DFT results

Co4ZrMg [F-43m] | DFT (LDA) | calculated energy band gap: 0.0 eV
In4Sr3BaAs2P2 [I4mm], 1 + 1 superlattice | HISS | calculated energy band gap: 0.0 eV